Q: What does r2SCAN give for monoclinic KCrP<sub>2</sub>S<sub>7</sub> in C2, monoclinic?
A: The average on-site force constant of K is 13 N/m, the average on-site force constant of Cr is 188 N/m, the average on-site force constant of P is 371 N/m and the average on-site force constant of S is 159 N/m.